Computed values

Task: estimate the r2SCAN+rVV10 result for the band of the antisymmetric C-H stretch of CH2 bonded to two C (one mode per cell) at the reacting site before the step O-Ru(EtCp)* + N2H4 → O-Ru(NHNH2)* + EtCpH (earlier: Ru(EtCp)(dmpd) binds at O-H and loses dmpd as Hdmpd; dmpd = 2,4-dimethylpentadienyl) on SiO₂(101) (α-cristobalite, 4.9 single silanols/nm²) (simulation cell of 1.6 nm²) (remark: such values missed their lab check in r2SCAN+rVV10).
Answer: vibrational frequency in the harmonic approximation 3035 1/cm, anharmonicity-corrected wavenumber (Morse model) 2906 1/cm and harmonic wavenumber ν̃ of the deuterated analogue (D instead of H) 2245 1/cm

Q: What does r2SCAN+rVV10 give for the band of the symmetric B-H stretch of BH2 bonded to C and Si (one mode per cell) at the reacting site after the step BH3(g) → BH2* + H* (at the two atoms of one dimer (bare Si and bare C)) on adsorbate-free Si(001)-(2x1) (simulation cell of 2.4 nm²) (remark: the product may have lower forms)?
A: The vibrational frequency in the harmonic approximation is 2531 1/cm, the anharmonicity-corrected wavenumber (Morse model) is 2429 1/cm and the harmonic wavenumber ν̃ of the deuterated analogue (D instead of H) is 1834 1/cm.